BiGa₂Sb (112̄0) surface (No. 160), thickness t = 4.5 Å by DFT (PBE) -> surface energy 0.30 J/m2
bromellite (BeO), (112̄0) surface plane, thickness t = 13.5 Å by DFT (PBE) (remark: doubtful: it includes the strain energy of another functional's geometry) -> surface energy 1.77 J/m2